Computed values

Task: estimate the r2SCAN result for BaCoIn3 (space group Pm-3m, no. 221) (remark: metallic, and in good metals electrons carry most of the heat).
Answer: Pugh's ratio B/G 1.57, longitudinal sound velocity 3.80 km/s, transverse speed of sound 2.23 km/s, average sound velocity 2.47 km/s, Debye temperature T_D 249 K and theoretical minimum κ_L 0.53 W/m-K

Task: estimate the r2SCAN+U result for monoclinic FePO4 (space group P21/c).
Answer: electron DOS mass m_de 24 m0, conduction-band effective DOS at 300 K 2.9e+21 cm^-3, separation between the lowest conduction band and the next one of the same spin 0.00 eV, hole effective mass 9.3 m0, hole density-of-states effective mass 12 m0 and VB effective density of states at 300 K 1.1e+21 cm^-3

Task: estimate the r2SCAN result for NASICON-type silver titanium phosphate.
Answer: ab-plane hole mass 6.0 m0 and c-axis hole effective mass 2.2 m0

Task: estimate the r2SCAN + SOC result for BaFeZnGa2 (space group P4/mmm).
Answer: magnetocrystalline anisotropy K 0.055 MJ/m³ and MCA energy 0.037 meV per magnetic atom

Q: What does r2SCAN give for sodium triniobate (space group Pmmn, no. 59)?
A: The a-axis hole effective mass is 2.9 m0, the hole effective mass along the b axis is 5.2 m0 and the c-axis hole effective mass is 15 m0.

Q: What does r2SCAN give for ZrZn (space group Pnma, no. 62)?
A: The bare plasma frequency ω_pl is 2.60 eV, the Fermi velocity v_F (rms) is 2.99 ×10⁵ m/s, the ρ_0λ product is 23.5 ×10⁻¹⁶ Ω m², the lowest plasma frequency ω_p is 2.41 eV, the largest intraband plasma frequency is 2.86 eV and the ρ_0λ along the best axis is 19.2 ×10⁻¹⁶ Ω m².

Task: estimate the r2SCAN result for Ta3V4Sn (space group P4/mmm, no. 123).
Answer: density of states at the Fermi level 0.61 per eV per atom

Task: estimate the r2SCAN+rVV10 result for Rb3AuBrCl (space group P21/m).
Answer: mean Rb Bader volume 29.4 Å3, mean Au Bader volume 52.4 Å3, mean Br Bader volume 47.0 Å3 and mean Cl Bader volume 40.6 Å3

Task: estimate the r2SCAN shifted to the HSE06 gap result for Ag2CdGeS4 (space group Pna21, no. 33).
Answer: refractive index n (λ → ∞) 2.44, high-frequency dielectric constant 5.93, refractive index at 589 nm 2.72, birefringence in the long-wavelength limit 0.039, optical anisotropy Δn (589 nm) 0.055 and direct-transition absorption onset at α = 1 × 10⁴ cm⁻¹ 2.06 eV

Task: estimate the r2SCAN result for Co2AlB2 (space group Cmmm).
Answer: color coordinate L* 69, CIE 1976 a* coordinate 3, color parameter b* 2 and metric chroma C*_ab 4

Task: estimate the r2SCAN result for TaVRu (space group I4mm).
Answer: shear modulus μ 104 GPa, elastic modulus 274 GPa, Poisson's ratio 0.31, density 12.4 g/cm3, inverse volume compressibility 241 GPa and universal elastic anisotropy (A_U) 0.06

Q: What does r2SCAN+U+rVV10 give for tungsten(V) fluoride (space group C2/c, no. 15)?
A: The elastic stiffness constant C46 is 0.7 GPa.

Q: What does r2SCAN+U shifted to the HSE06 gap give for TlFeCr2O8 (space group C2/m, no. 12)?
A: The direct-transition absorption onset at α = 1 × 10⁴ cm⁻¹ is 3.04 eV, the calculated optical absorption onset relative to E_g is 0.08 eV, the direct-transition absorption onset at α = 10 × 10⁴ cm⁻¹ is 3.25 eV, the α_dir(589 nm) is 0.00 per μm and the ideal PCE at 0.5 μm absorber thickness (direct transitions only) is 4.2 %.

Task: estimate the r2SCAN result for Y2Ni3RuGa4 (space group P-4m2, no. 115).
Answer: volume per atom 16.4 Å^3/atom

Q: What does r2SCAN give for Na4PdPtH4 (space group P4/mmm, no. 123)?
A: The bare plasma frequency ω_pl is 1.51 eV, the Fermi velocity v_F (rms) is 4.55 ×10⁵ m/s, the ρ_0λ product is 106 ×10⁻¹⁶ Ω m², the lowest plasma frequency ω_p is 0.50 eV, the largest intraband plasma frequency is 1.81 eV and the ρ_0λ along the best axis is 74.3 ×10⁻¹⁶ Ω m².

Task: estimate the r2SCAN result for TlNpO4 (space group C2/c, no. 15).
Answer: electric field gradient V_zz at Tl -6.32 ×10²¹ V/m², (V_xx − V_yy)/V_zz at the Tl site 0.97, electric field gradient V_zz at Np 73.6 ×10²¹ V/m² and (V_xx − V_yy)/V_zz at the Np site 0.47

Q: What does r2SCAN+rVV10 give for C7H14N4OS (space group P-1, no. 2)?
A: The volume per atom is 9.0 Å^3/atom.

Task: estimate the r2SCAN shifted to the HSE06 gap result for Bi2TeO6 (space group P21/c, no. 14).
Answer: direct-transition absorption onset at α = 1 × 10⁴ cm⁻¹ 5.03 eV, calculated optical absorption onset relative to E_g 0.12 eV, direct-transition absorption onset at α = 10 × 10⁴ cm⁻¹ 5.18 eV, α_dir(589 nm) 0.00 per μm and ideal PCE at 0.5 μm absorber thickness (direct transitions only) 0.0 %

Q: What does r2SCAN give for CaCoC2 (space group Cc, no. 9)?
A: The resistivity × MFP, worst axis is 484 ×10⁻¹⁶ Ω m² and the spin polarization of the current is -100 %.

Q: What does r2SCAN give for Ca2AuGa5 (space group Cmcm, no. 63)?
A: The real part of the dielectric function at 633 nm is -6.3 and the absorptive part ε_2 of the complex permittivity for 633 nm light is 27.

Task: estimate the r2SCAN result for AgRhPuO6 (space group C2/c, no. 15).
Answer: saturation magnetisation μ_0M_s 0.13 T and spin polarization at the Fermi level 24 %

Task: estimate the r2SCAN result for V2Ni3Pd4 (space group C2/m, no. 12).
Answer: volume per atom 13.0 Å^3/atom

Task: estimate the r2SCAN + SOC result for Rb2ZnSnBr6 (space group R-3, no. 148).
Answer: E_g (r2SCAN+SOC) 1.65 eV

Task: estimate the r2SCAN result for TiRuRhZn (space group F-43m, no. 216).
Answer: volume per atom 13.8 Å^3/atom